Calculated properties

Calculations on the first-order saddle point for O diffusion into the stepped Rh(211) surface (1.4 O atoms per nm², between the lowest-energy site up to 2.15 Å below the surface and the lowest-energy site 2.15–4.3 Å below it) with rev-vdW-DF2 yield a height of O relative to the top atomic plane of the clean surface of -3.00 angstrom, an O–Rh nearest-neighbour distance of 1.87 angstrom and a net Bader charge of O of -0.84 e.

With rev-vdW-DF2, we obtain for atomic O on the Co/Si-terminated CoSi(100) surface (the most weakly bound atom of an adsorbed layer of 10.3 O atoms/nm² (8 per cell), with the others left on the surface, most stable site) (remark: metastable, as a structure with a displaced host atom lies lower) a height of O relative to the top atomic plane of the clean surface of 0.24 angstrom, an O–Si nearest-neighbour distance of 1.71 angstrom, an O–Co nearest-neighbour distance of 1.91 angstrom, a d(O–O) to the nearest other atom of the adlayer of 2.50 angstrom and a net Bader charge of O of -1.47 e.